Simulation summary

crystal  symmetry  case  method  remark  result  experiment
Sc6Ag5Bi intermetallic  Immm  neutral silver vacancy (VAg) (site 3 of 3), relative to the pure elements, supercell of 24 atoms  GGA-PBEsol  doubtful: it relaxed to a cell whose proportions differ from the given one's by over 8%  formation energy 1.37 eV  -
Al2B4N5As  Cm  -  r²SCAN  -  unit cell dimension a 15.01 Å; unit-cell edge length b 2.881 Å; c 5.013 Å  -
ZrNiSi2 (zirconium nickel silicide)  Cmcm  copper at the nickel position (CuNi), sublattice concentration 1/8  r²SCAN  -  unit cell dimension a 3.691 Å; unit-cell edge length b 16.50 Å; c 3.834 Å; ⟨d⟩ from the doped site to its 5 NNs 2.323 Å; change in cell volume per atom 0.453 %  -
Ba3Ag2Sn2  -  (001) film, about 8 Å thick (on the ordered crystal's own axes), with In for the outermost Sn  GGA-PBEsol  -  average DOS within approximately ±0.2 eV of the Fermi level 1.170 states/eV per atom  -
BaTeSe2  C2/c  (001) face, 3.6 Å thick film  HSE06  -  calculated Eg (direct) 1.983 eV  -
orthorhombic FeLuO3  -  -  optPBE-vdW  -  magnetic moment per atom 0.67 μB/atom  saturation moment per atom 0.0108 μB (orthoferrite, in a saturating field, weak ferromagnetic moment of canted antiferromagnet)
MoCoNi2 intermetallic  Cmcm  (001) face, 4.1 Å thick film  GGA-PBEsol  -  work function 5.24 eV  -
LaCuO3 (lanthanum copper oxide)  Imma  neutral oxygen vacancy (VO) (6-fold site), 40-atom simulation cell  SOGGA  -  average DOS within approximately ±0.4 eV of the Fermi level 0.286 states/eV per atom  -
ZrPdGe (zirconium palladium germanide)  P21/m  -  v2-sregTM  -  calculated bandgap 0.00 eV  -
Mg3Y3Au2Ga intermetallic  P-62m  -  MACE-MPA-0 (machine-learned potential)  without LO-TO splitting  highest phonon wavenumber at q = 0 (without LO–TO splitting) 248 cm⁻¹  -
hafnium disilicide  C2/c  nickel at the silicon position (NiSi) (next to 6 Hf and 2 Si), sublattice concentration 1/20  GGA-PBEsol  -  ΔE_sub -0.08 eV  -
W4Ni9 intermetallic  R-3m  (10-11) face, 7.9 Å thick film  HSE06  -  calculated bandgap 0.00 eV  -